Computed values

Compound & Space group & System & Theory & Remark & Result \\
\hline
Cu & Fm-3m & Au on Cu's site at the extrinsic stacking fault on (111) & PBEsol on r²SCAN geometries & not checked against measurements & ΔE_seg (site adjacent to the fault plane, nearest position, negative = segregation favored) -0.007 eV; E_seg at the most stable site near the fault, negative for binding -0.010 eV \\
the intermediate in the aqueous cleavage of the Si-N bond of Si(NH2)2F-N(SiH3)2 (a cluster model of silicon nitride) by OH⁻ & - & 3 further explicit waters, etchant at 1 mol/L, associative path; at this point: adduct & ωB97M-V/SMD//B3LYP-D4 & - & Si-N WBO (bond to leaving group) 0.66; charge of the central Si in Knizia's intrinsic atomic orbital scheme 1.78 e; leaving-nitrogen IAO charge -1.32 e; Wiberg index of the Si–O bond just formed 0.53 \\
NiAl & Pm-3m & Al on Ni's site paired with one Ni vacancy & r2SCAN meta-GGA & not checked against measurements & binding energy E_b (positive means attraction) for Ni vacancy and Al on Ni's site 0.06 eV \\
an O vacancy near the interface of SiO2 on Si3N4 & - & 1.4 Å into the amorphous SiO2 from interface 2, at a site bonded to 2 Si & TASK & one site in one model; one charge is only metastable; the defect moves or rebonds away from this site; the same calculation in HSE06 missed its lab check & (+2/0) charge transition level above the VBM of amorphous Si3N4 -0.06 eV; (+1/0) charge transition level above the VBM of amorphous Si3N4 -0.30 eV \\
OH-terminated amorphous SiO2 (4.1 OH nm⁻²) & - & MoO2Cl2 adsorbed on a full inhibitor layer of hexamethyldisilazane (bound by SiMe3(NHSiMe3) + H* → SiC3H9* + SiC3H11N; 2.8 per nm²), less one molecule per cell,, surface cell area 1.45 nm² & transition-state theory on HSE06-D3(BJ)//r²SCAN+rVV10 & not checked against measurements; one patch of a glass that a learned potential made; the slab has a lower form; with estimated vibrations & decadic logarithm of the molecular desorption rate constant in s⁻¹ at 250 °C 11.4; decadic logarithm of the molecular desorption rate constant in s⁻¹ at 400 °C 12.5; decadic logarithm of the molecular desorption rate constant in s⁻¹ at 550 °C 13.2 \\
NiSi & Pnma & free-standing 0.84 nm thick (001) film, 12 atomic layers, both faces Si-terminated and cut 0.59 Å above the next Ni layer, with 5.9 Cl atoms/nm² adsorbed in an ordered layer on the top face, 300 K, current along [100] & PBEsol on rescaled r²SCAN geometries & not checked against measurements; for the clean film: a slightly lower magnetic state may exist & G_bal/G_bal,clean along the same crystal direction 0.810 \\
H3PO4 attack on a Si(OSiH3)F2-OSiH3 cluster representing SiO2 with Si–O bond rupture in aqueous medium & - & 3 added explicit waters, c(etchant) = 1 mol/L, along the associative path & PBE0-D3(BJ)/SMD//B3LYP-D4 & this method missed its lab check; in ωB97M-V/SMD it lies below a neighboring minimum, so is no barrier from that side & G(TS1) − G(separated reactants) for Si–O formation at 25 °C 29.1 kJ/mol; ΔG‡ of TS2 (2 H transfers) measured from the separated reactants at 25 °C 50.4 kJ/mol \\
an isolated pair of neutral Ti and Ta atoms & - & lowest electronic state found, relative to the separate atoms & scalar-relativistic LDA & not checked against measurements & V(r = 0.3 Å) 8994.4 eV; V(r = 0.35 Å) 5988.0 eV; V(r = 0.4 Å) 4082.0 eV; V(r = 0.45 Å) 2839.5 eV; V(r = 0.5 Å) 2025.5 eV; V(r = 0.6 Å) 1099.6 eV \\
non-crystalline Ga-Zn oxide of metal composition Ga:Zn = 5:1 & - & O atom (neighbours Ga at 1.83 Å (which has 4 O), Zn at 1.91 Å (4 O), Ga at 1.91 Å (4 O); 2.11 Å from the defect) at an O vacancy (charge +1; the missing O was bonded to 2 Ga and 1 Zn; nearest metals Ga at 1.6 Å, Ga at 1.7 Å, Zn at 2.2 Å, Ga at 2.9 Å and Ga at 3.2 Å) & LAK on r²SCAN geometries & not checked against measurements; a learned potential made the glass; this form is never the stable one in HSE06 & A_iso(¹⁷O) -92.0 MHz; ¹⁷O HFC tensor principal value of least magnitude -84.0 MHz; ¹⁷O HFC tensor principal value of intermediate magnitude -84.0 MHz; ¹⁷O HFC tensor principal value of greatest magnitude -108 MHz \\
perovskite SrTiO3 with 2 substitutional Ga_Ti and 1 V_O in 4 formula units & - & lowest arrangement found, stress-free, space group Amm2 & r²SCAN+rVV10 & not checked against measurements & O contribution to the valence band maximum 0.97; titanium character of the conduction-band-edge states 0.85; oxygen character of the conduction-band-edge states 0.12 \\
diamond cubic elemental silicon & - & hydrogen interstitial defect (H_i), charge -1, C3v symmetry, local vibrational mode: the highest of 2, mainly a stretch of Si-H & r2SCAN meta-GGA & may depend on the cell's size and k-points; rough, as the stretch pulls hard on its neighbours & Δω_harm (H→D at the defect) -315.5 1/cm; H/D wavenumber ratio in the harmonic approximation on deuteration of the defect 1.398 \\
reaction Ru(C2H5)Cp(CO)2* → Ru(cyclo[CCHCHCHCH])(C2H5)(CO)2* + H* on Ru(0001) precovered with 3.1 C2H5 per nm² & - & supercell area of 1.59 nm² & harmonic transition-state theory on r²SCAN+rVV10//rev-vdW-DF2 & the same calculation in rev-vdW-DF2 missed its lab check on clean surfaces' barriers; may be too fast, as any rise to the separated fragments isn't counted & log10 of the forward rate coefficient in s⁻¹ at 200 °C 8.5; log10 of the forward rate coefficient in s⁻¹ at 300 °C 9.3; log10 of the forward rate coefficient in s⁻¹ at 400 °C 9.8; log10 of the reactive sticking coefficient at 300 °C, neglecting site blocking by the layer 0.0 \\
gas-phase dissociation Zr(OMe)4(OH2) → Zr(OMe)3(OH2) + OCH3 & - & - & PBE0-D3(BJ)//ωB97X-D3(BJ) & not checked against measurements & BDE(0 K) 4.64 eV \\
amorphous In-Ga-Zn oxide (In:Ga:Zn = 2:1:1) & - & Zn atom (bonded to 4 O and 1 H; to 5 O without the defect; 1.86 Å from the defect) at an O vacancy holding one H (charge +1; as H on metal; the missing O was bonded to 2 Ga and 1 Zn; nearest metals Ga at 1.8 Å, Zn at 1.9 Å, Ga at 2.6 Å, Ga at 2.7 Å and Ga at 3.7 Å) & HSE06 on r²SCAN geometries & such values missed their lab check; a learned potential made the glass & ⁶⁷Zn NQCC (C_Q) -39.4 MHz \\
m-zirconium(IV) oxide & - & tellurium dopant on an oxygen site (Te_O), 4-fold Zr-coordinated O site, mean distance 2.21 Å, total magnetic moment 1 μB for q = +3 and 0 μB for q = +2, metastable configuration for q = +2 & HSE06 hybrid DFT & it has rearranged away from the named sites; one charge is never the lowest (negative U); such energies were too low in their lab check & vertical transition energy for radiative electron capture, initial charge state +3 1.54 eV; vertical optical transition energy for electron ionization at q = +2 3.98 eV \\
missing O atom with F added, near the boundary of amorphous HfO2 on amorphous InGaZnO4 & - & depth in a-InGaZnO4 = 1.0 Å, relative to interface 1 & HISS & one site in one model; not checked against measurements & energy released on binding a free F atom, with the defect in charge state 0 both before and after 4.34 eV \\
clean RuAl(110) slab & - & C atom (bonded to 2 H, C and Al, and to Ru of the surface; C-C 1.53 Å, C-Al 2.20 Å, C-surface Ru 2.32 Å) of intact adsorbed AlEt3, coverage 1.00 × 10¹⁴ cm⁻² & r²SCAN on r²SCAN+rVV10 geometries & - & Bader charge on C in the ground state -0.42 e; Bader atomic charge q(C) in the core-hole final state, hole charge counted -1.18 e; Bader electrons gained by the adsorbate upon core-hole creation (overestimates the charge transfer) 0.63 \\
nitrogen-on-oxygen substitutional defect in InGaZnO4 (amorphous, 3 K/ps cooling) & - & O site, original bond lengths 1.99 Å (Zn), 2.03 Å (In), 2.05 Å (In), Fermi energy at the CBM, relative to ½N2 and ½O2 & DD-PBE0 & a learned potential made the glass; not checked against measurements, and a related check on crystals missed; one site in one model & formation energy of the defect in the +1 charge state 6.20 eV; formation energy of the defect in the -1 charge state 3.45 eV \\
bare W(110) & - & reaction Mo(NMe2)4 → C8H23MoN4* + H* (by C-H scission; Mo(NMe2)4 = tetrakis(dimethylamido)molybdenum) at a full inhibitor layer of acetic acid (bound by AcOH → C2H3O2* + ½ H2; 7.4 per nm²), less one molecule per cell,, 1.48 nm² cell & r²SCAN+rVV10 & not checked against measurements; an unconfirmed saddle; the inhibitors move aside, over an unknown barrier & E_TS relative to the separated reactants 1.74 eV; E_TS − E_IS, with the adsorbed state as initial state (IS) 2.21 eV; TS energy on the inhibited surface relative to that on the uninhibited surface, each at its best site 6.13 eV \\
amorphous In2O3 & - & In atom (bonded to 5 O; 3.78 Å from the defect) at an O vacancy holding one H (charge +1; as H on metal; the missing O was bonded to 3 In; nearest metals In at 2.0 Å, In at 2.2 Å, In at 2.5 Å, In at 3.2 Å and In at 3.7 Å) & r2SCAN meta-GGA & not checked against measurements; a learned potential made the glass; without the cell's charged background, about 0.2 eV higher per unit of positive charge; with the core hole its sign may differ & In 1s binding energy shift in the initial-state approximation, relative to the In mean in the pristine film 0.04 eV; In 1s BE shift (initial state only, same atom, defective minus pristine) 0.03 eV \\
baddeleyite-type hafnium(IV) oxide & - & hydrogen–hydrogen complex (H_i–H_i), charge -1, spin 1/2, about Ci symmetry, nucleus: O with 4 Hf at 2.13 to 2.28 Å, 2.73 Å from the atom with the most spin, mean of 2 alike & DD-PBE0 on HSE06 geometries & this charge is never the stable one & ¹⁷O Fermi contact term -4.16 MHz; axial component of the ¹⁷O hyperfine tensor, (A∥ − A_iso)/2 -2.67 MHz; ¹⁷O quadrupolar coupling constant C_Q 0.70 MHz; Voronoi spin population of the atom 0.023 electrons \\
Be-doped GaN (P63mc, 2.78% of Ga sites substituted, 1.2×10²¹ cm⁻³) & - & r2SCAN cell size and shape kept as before doping, periodically spaced neutral dopants, local point group 3m & r2SCAN meta-GGA & not checked against measurements & interatomic distance from Be averaged over its first nearest neighbors (1NN) 1.831 Å; min. NN distance of Be 1.813 Å; largest distance from Be to a nearest neighbor 1.837 Å; displacement Δr of Be relative to the host lattice site 0.02 Å; mean undoped-host bond length at the substitution site 1.948 Å \\
CH3CHC adsorbed on the Rh (211) facet & - & - & rev-vdW-DF2 & - & Bader charge on the adsorbate (net) -0.34 e; work function change upon adsorption at one adsorbate per 1.07 nm² -0.35 eV; wavenumber of the stiffest harmonic adsorbate mode 3007 1/cm \\
aqueous Si-C bond breaking with water as the reactant (SiF3-CH(SiH3)2 cluster for SiC or SiCO) & - & 3 additional explicit water molecules, pure water, associative mechanism & PBE0-D3(BJ)/SMD//B3LYP-D4 & this method missed its lab check & ΔG(separated reactants → reactant complex) at 25 °C 21.9 kJ/mol; Gibbs energy of the first transition state relative to the separated reactants (2 Si-O bonds form, 25 °C) 77.2 kJ/mol; Gibbs free energy change for forming the intermediate adduct from the separated reactants at 25 °C 46.9 kJ/mol; free energy of the second transition state (Si–C bond breaking and hydrogen transfer) relative to the isolated reactants at 25 °C 142.5 kJ/mol; relative Gibbs energy of the post-reaction complex (25 °C, separated reactants as zero) -46.5 kJ/mol \\
hydrogenated amorphous silicon carbonitride (SiCN:H) with 39% H (modelled as Si36N22C28H54) & - & reaction Si-H + HF → Si-F + H2 of one molecule with one Si-H bond, at one 1.49 Å bond picked for a low transition state, with the attacked Si bonded to 1 H, 2 N and 1 C, and the leaving H to 1 Si & r²SCAN+rVV10 & this method missed its lab check on reaction energies; the glass is a bond-switching model & reaction free energy (25 °C, 1 bar of each gas, by-product in the gas phase) -1.67 eV; reaction free energy (400 °C, 1 bar of each gas, by-product in the gas phase) -1.59 eV; reaction free energy (900 °C, 1 bar of each gas, by-product in the gas phase) -1.51 eV \\
Pd5ZnSe & P4/mmm & r2SCAN structure & LAK + Boltzmann transport with a constant relaxation time & the same calculation in r2SCAN missed its lab check on Hall coefficients for a constant mean free path; a component's sign depends on the scattering that is assumed & ordinary Hall effect (OHE) coefficient in a weak a-axis magnetic field at 295 K (negative for electrons) 5.26 ×10⁻¹⁰ m³/C; R_H (ordinary, B → 0, B ∥ c, T = 295 K, negative if electron-like) 5.80 ×10⁻¹⁰ m³/C; orientationally averaged weak-field ordinary Hall coefficient at 295 K 5.44 ×10⁻¹⁰ m³/C \\
clean (100) facet of the cubic polymorph of TaN (distorted structure) & - & surface Ta atom (bonded to 4 N, and to N of the adsorbate; 0.6 Å below the adsorbate-free surface's top heavy atom) beside reacted trisilylamine (split into SiH2 (on N and Ta), 3 × H (on Ta) and H4NSi2 (on N and Ta)), coverage 0.65 × 10¹⁴ cm⁻² & r²SCAN on r²SCAN+rVV10 geometries & the thin slab distorts; the surface is metastable, as it has a lower form; other products may be lower & Bader charge on Ta in the ground state 1.61 e; Bader atomic charge q(Ta) in the core-hole final state, hole charge counted 1.03 e \\
Cd-doped GaAs (F-43m, 6.9×10²⁰ cm⁻³, 3.12% of Ga sites substituted) & - & neutral dopants arranged periodically, fixed undoped r2SCAN cell, without spin-orbit interaction & r2SCAN meta-GGA & not checked against measurements & dopant-induced VB edge shift (host-core reference) 0.107 eV; retained spectral weight at the valence band maximum (VBM) 94 %; Cd character of the VBM 2.9 %; conduction-band shift ΔE_c relative to the undoped crystal, aligned at the host cores 0.056 eV; unfolded spectral weight of the conduction band minimum 94 %; percentage contribution of cadmium to the conduction band minimum (CBM) 0.3 % \\
1T'-tantalum(IV) telluride & C2/m, monoclinic & r²SCAN geometry, b < c < a setting & LAK & without dispersion, so weakly bound layers or chains may lie too far apart & resistivity scaling figure of merit ρλ (constant-λ approximation, from orientation-averaged σ) 38.8 ×10⁻¹⁶ Ω m² \\
the gas-phase protolysis SiBr4 + HCOOH → SiBr3OCHO + HBr & - & - & transition-state theory with Eckart tunneling on ωB97M-V//ωB97X-D3(BJ) & this method missed its lab check on rates; part of the path wasn't followed, so the barrier may be higher & log₁₀ of the second-order rate constant (cm³ molecule⁻¹ s⁻¹) in the infinite-pressure limit at 100 °C -25.4; log₁₀ of the second-order rate constant (cm³ molecule⁻¹ s⁻¹) in the infinite-pressure limit at 200 °C -23.1; log₁₀ of the second-order rate constant (cm³ molecule⁻¹ s⁻¹) in the infinite-pressure limit at 300 °C -21.6; log₁₀ of the second-order rate constant (cm³ molecule⁻¹ s⁻¹) in the infinite-pressure limit at 400 °C -20.5 \\
substitution of Si by C at the coincidence interface formed by the Si-terminated (111) surface of CoSi2 and the (0001) surface of Ru & - & area per solute 0.86 nm², surface cell ratio 7:13, relative rotation 5.2°, residual Ru strain 2% / 2% & DFT (PBEsol) & not checked against measurements; an idealized interface, with no sites tried inside the Ru; the solute relaxes over 1 Å off that site & solute segregation energy to the energetically preferred site from a substitutional site in bulk CoSi2 (negative if bound) -1.18 eV \\
non-crystalline In-Zn oxide of metal composition In:Zn = 2:1 & - & O atom (bonded to 1 In and 3 Zn; 2.95 Å from the defect) at an O vacancy (charge 0; the missing O was bonded to 2 In and 2 Zn; nearest metals In at 1.7 Å, Zn at 2.2 Å, In at 2.4 Å, Zn at 2.6 Å and Zn at 3.3 Å) & LAK on r²SCAN geometries & such values missed their lab check; a learned potential made the glass; the sign means little, as η is near 1 & electric quadrupole coupling constant C_Q of the O-17 nucleus 0.76 MHz \\